DFT results

scheelite-type CaMoO4 (space group I41/a), V substituting for Mo, 1 in 8 by hybrid DFT (HSE06) (remark: doubtful: it includes the strain energy of another functional's geometry) -> substitution energy 1.44 eV
La₂Pd₆Al(10-10) slab (space group P-3m1), 14.9 Å film by DFT-PBEsol -> work function 3.39 eV
YS₂ (space group C2/m) by hybrid DFT (HSE06) -> lattice constant a 8.796 Å, lattice constant b 4.295 Å, lattice constant c 7.286 Å, density 3.710 g/cm³, mean distance to the nearest neighbour 2.505 Å, β of the conventional cell 95.50 ° [experiment: YS2 (phase not stated): density = 4.35 g/cm³ (x-ray)]
cubic spinel CdIn₂O₄, Zn on the In site (ZnIn), 1 in 16 by DFT (r2SCAN) -> net spin moment of the cell 1 μB, largest spin moment on one atom 0.117 μB